## Sr<sub>3</sub>Mg<sub>2</sub> in P4/mbm, strontium-site calcium (4-fold site), 1 out of 18
r2SCAN+SOC results
average DOS within approximately ±0.4 eV of the Fermi level: 0.966 states/eV per atom

## RhCu<sub>2</sub> in P-3m1, rhodium-site cobalt, 1 out of 9
DFT-LDA results
average DOS within approximately ±0.4 eV of the Fermi level: 0.796 states/eV per atom
degree of spin polarisation around E<sub>F</sub>: -10.51 %
M<sub>tot</sub> per cell: 1.991 μ_B
largest atomic spin magnetic moment: 1.420 μ_B

## ordered Sn<sub>0.3125</sub>Ge<sub>0.5625</sub>Si<sub>0.125</sub> in Cm, neutral germanium vacancy (site 7 of 9), cell size N<sub>atoms</sub> = 48
r²SCAN results
average DOS within approximately ±0.4 eV of the Fermi level: 0.154 states/eV per atom

## CrCo<sub>2</sub>Ga in Fm-3m
r²SCAN results
remark: doubtful: the average over energy may be far from the value at the Fermi level itself, and can even change the other way
average DOS within approximately ±0.4 eV of the Fermi level: 0.820 states/eV per atom

## Ca2Mg3Ir in P63/mmc
vdW-DF-cx results
average DOS within approximately ±0.4 eV of the Fermi level: 0.587 states/eV per atom

## IrPtSi in F-43m, neutral platinum vacancy, cell size N<sub>atoms</sub> = 48
GGA-PBEsol results
average DOS within approximately ±0.4 eV of the Fermi level: 0.362 states/eV per atom

## Sr<sub>2</sub>Pt<sub>3</sub>ZnGe<sub>4</sub> in P-4m2, platinum-site cobalt (4-fold site), 16.7% Co doping
optB88-vdW results
average DOS within approximately ±0.4 eV of the Fermi level: 0.519 states/eV per atom

## Sc<sub>2</sub>TiB<sub>6</sub> in P-31m, scandium-site hafnium, 1 out of 12
HSE results
average DOS within approximately ±0.4 eV of the Fermi level: 0.207 states/eV per atom

## NbW<sub>3</sub>Se<sub>8</sub> in Imm2, tungsten-site iron (site 1 of 2), 1 out of 6
r2SCAN-L results
average DOS within approximately ±0.4 eV of the Fermi level: 0.123 states/eV per atom

## Cr<sub>5</sub>Al in Cmmm
GGA-PBEsol results
remark: doubtful: the moment doesn't fit the electron count, so bands are partly filled on this k-mesh
average DOS within approximately ±0.4 eV of the Fermi level: 0.640 states/eV per atom
degree of spin polarisation around E<sub>F</sub>: 11.21 %
largest atomic spin magnetic moment: 1.533 μ_B

## Ti<sub>3</sub>Ag<sub>3</sub>S<sub>8</sub> in R-3m, neutral sulfur vacancy (next to 1 Ag and 3 Ti), cell size N<sub>atoms</sub> = 28
GAM results
remark: doubtful: the average over energy may be far from the value at the Fermi level itself, and can even change the other way
average DOS within approximately ±0.4 eV of the Fermi level: 0.490 states/eV per atom

## CuAl2-type Cr<sub>2</sub>B, boron-site oxygen, 12.5% O doping
DFT-LDA results
average DOS within approximately ±0.4 eV of the Fermi level: 0.881 states/eV per atom